Calculated properties

Within r2SCAN, a (10-10)-oriented LiDySn surface [#186] (Li2Sn2-terminated, with 2 Dy beneath and, on the other side, Li2Sn2-terminated, with Dy beneath) is found to have a mean specific surface energy of 1.24 J m-2 and an average isotropic surface stress (positive = tensile) of 0.6 N/m.